formula	space group	case	method	remark	defect formation energy [eV]
Sc5AlN6	P-3m1	neutral O interstitial, 48-atom cell, from the pure elements	MACE-MPA-0 (machine-learned potential)	-	0.8
tetragonal ZrPd14Bi intermetallic	#123	neutral Pd vacancy (site 3 of 5), 32-atom supercell, elemental reference states	MACE-MPA-0 (machine-learned potential)	-	1.4
monoclinic ordered In0.375Al0.625P0.75Sb0.25	#8	neutral Cu interstitial, 48-atom supercell, elemental reference states	GGA-PBEsol	doubtful: a label or description may not fit the structure that was computed	0.7
rhombohedral palladium selenide Pd2Se3	#167	neutral Pd vacancy, supercell of 30 atoms, under selenium-rich conditions	GGA-PBEsol	-	0.5
triclinic barium rhodium silicide BaRh2Si9	#2	neutral H interstitial, 48-atom supercell, elemental reference states	LDA	doubtful: it includes the strain energy of another functional's geometry	0.2
tetragonal Zr2PdZn2 intermetallic	#127	neutral antisite Zn on the Pd sublattice, 30-atom supercell, elemental reference states	GAM	doubtful: it includes the strain energy of another functional's geometry	0.6
orthorhombic Mg8Pt2Bi3 intermetallic	#65	neutral Bi vacancy (11-fold site), 26-atom supercell, elemental reference states	HSE	doubtful: it includes the strain energy of another functional's geometry	1.1
orthorhombic La5Ru2Sn intermetallic	#69	neutral O interstitial, 32-atom supercell, elemental reference states	HSE	doubtful: it includes the strain energy of another functional's geometry	-5.1
CsCl-type CaPd	-	neutral B interstitial, supercell of 32 atoms, under calcium-rich conditions	r2SCAN+rVV10	-	1.5
monoclinic potassium gold(III) chloride	#14	neutral interstitial K, 24-atom supercell, elemental reference states	r²SCAN	-	-2.7
tetragonal ordered LaCd0.5Zn0.5AsO	#115	neutral La vacancy, 32-atom supercell, elemental reference states	GAM	doubtful: it includes the strain energy of another functional's geometry	6.3
trigonal ordered TiSnS0.5Se3.5	#156	neutral interstitial Se, 36-atom supercell, elemental reference states	HSE06+D3(BJ)	doubtful: it includes the strain energy of another functional's geometry	1.5